DFT results

Crystal	Space group	Functional	Magnetic moment [μ_B/atom]
Cd₂Na₃O₆Sb	Fddd	r2SCAN	0.00
Gd₂O₈Rb₄SrTh	C2/m	r2SCAN+rVV10	0.00
Al₃Ga₆InMg₅Te₂₀	C2	r2SCAN	0.00
half-Heusler CoHfSb	F4̄3m	r2SCAN+rVV10	0.00